When the reaction Al-O + H2O → Al-OH + H-O of one molecule with one Al-O bond in amorphous LaAlO3 network (at one 1.76 Å bond picked for a low transition state and for a low product, with the attacked Al bonded to 4 O, and the leaving O to 2 Al and 1 La at angles of 95° and 121° to the bond, in the product) is calculated with r2SCAN+rVV10 (remark: a learned potential made the glass; other bonds change too; the attacked bond doesn't fully break), the Al(attacked)–O(leaving) distance is 1.92 Å, the distance between the attacked Al and the O of the molecule is 1.86 Å, the distance d(O–H) between the molecule's O and the H being transferred is 2.74 Å and the distance between the leaving-group oxygen and the transferring hydrogen is 1.02 Å.